Computed values

[transition-state theory on optB88-vdW//r²SCAN+rVV10] amorphous Si3N4, surface groups: 4.3 NH2/nm² + 4.3 NH/nm², Mo(CO)6 adsorbed on a full inhibitor layer of acetic acid (bound by AcOH + NH2* → C2H3O2* + NH3; 4.3 per nm²), 1.16 nm² supercell (remark: not checked against measurements; one patch of a glass that a learned potential made; the slab has a lower form; with estimated vibrations): kB T² d ln k_des/dT for molecular desorption at 250 °C = 0.66 eV, log10 of the molecular desorption rate constant in s⁻¹ at 150 °C = 8.5, log10 of the molecular desorption rate constant in s⁻¹ at 250 °C = 10.0, log10 of the molecular desorption rate constant in s⁻¹ at 350 °C = 11.0
[transition-state theory on optB88-vdW//r²SCAN+rVV10] clean (110) surface of tungsten, HfCl4 adsorbed on a full inhibitor layer of butyl(dimethylamino)dimethylsilane (bound by SiMe2(nBu)(NMe2) → SiC8H20N* + ½ H2; 2.0 per nm²), less one molecule per cell,, 1.48 nm² supercell (remark: not checked against measurements; it binds more strongly between the inhibitors; with estimated vibrations): kB T² d ln k_des/dT for molecular desorption at 250 °C = 0.60 eV, log10 of the molecular desorption rate constant in s⁻¹ at 150 °C = 9.3, log10 of the molecular desorption rate constant in s⁻¹ at 250 °C = 10.7, log10 of the molecular desorption rate constant in s⁻¹ at 350 °C = 11.6
[transition-state theory on r²SCAN+rVV10] amorphous SiO2 with a methylated surface, used as a model of SiOCH, having 2.8 Si-CH3 and 1.4 OH per square nanometer, RuO4 adsorbed on a full inhibitor layer of (dimethylamino)trimethylsilane (bound by SiMe3(NMe2) + H* → SiC3H9* + C2H7N; 0.7 per nm²), 1.45 nm² supercell (remark: not checked against measurements; one patch of a glass that a learned potential made; the slab may have a lower form; with estimated vibrations): kB T² d ln k_des/dT for molecular desorption at 250 °C = 0.49 eV, log10 of the frequency factor for molecular desorption in s⁻¹ at 250 °C = 15.4, log10 of the molecular desorption rate constant in s⁻¹ at 150 °C = 9.6, log10 of the molecular desorption rate constant in s⁻¹ at 250 °C = 10.7, log10 of the molecular desorption rate constant in s⁻¹ at 350 °C = 11.5
[transition-state theory on HSE06-D3(BJ)//r²SCAN+rVV10] amorphous Al2O3 with 7.2 OH per nm², tetrakis(dimethylamido)hafnium adsorbed on a full inhibitor layer of butylphosphonic acid (bound by BuPO3H2 + OH* → PC4H10O3* + H2O; 5.4 per nm²), less one molecule per cell,, 1.11 nm² cell (remark: not checked against measurements; one patch of a glass that a learned potential made; the reference layer relaxed to a lower form; the slab has a lower form; with estimated vibrations): kB T² d ln k_des/dT for molecular desorption at 250 °C = 0.76 eV, log10 of the molecular desorption rate constant in s⁻¹ at 150 °C = 10.0, log10 of the molecular desorption rate constant in s⁻¹ at 250 °C = 11.7, log10 of the molecular desorption rate constant in s⁻¹ at 350 °C = 12.9